Computed values

| compound | system | theory | remark | quadrupole coupling C_Q of ⁶⁷Zn [MHz] | field-gradient asymmetry η |
|---|---|---|---|---|---|
| amorphous InGaZnO4 | Zn atom (bonded to 4 O; 2.98 Å from the defect) at an O vacancy (charge 0; the missing O was bonded to 1 In, 1 Ga and 1 Zn; nearest metals In at 1.6 Å, Ga at 1.7 Å, Zn at 2.2 Å, Zn at 3.0 Å and Ga at 3.6 Å) | r2SCAN | such values missed their lab check; a learned potential made the glass | 16.8 | 0.42 |